Simulation summary

1. Ba3Sn2Ge2 in Immm: PET-OMat-S (machine-learned potential) bulk modulus K 29 GPa
2. Mg3La3Pt2Zn in P-62m: PET-OMat-S (machine-learned potential) bulk modulus K 57 GPa